When NaLa2TlSe4 in #10 is calculated with r2SCAN, the cell volume per atom is 30.8 Å³ per atom.
When Zr3AlN in #63 ((010)-plane biaxial strain: +1.6%) is calculated with SevenNet-0 (machine-learned potential), the cell volume per atom is 17.9 Å³ per atom.
We ran MS2 on RbScSSe in R3m and found that its cell volume per atom is 25.9 Å³ per atom.
When InYPo2 in #166 is calculated with PET-MAD-S 1.6 (machine-learned potential), the cell volume per atom is 36.5 Å³ per atom.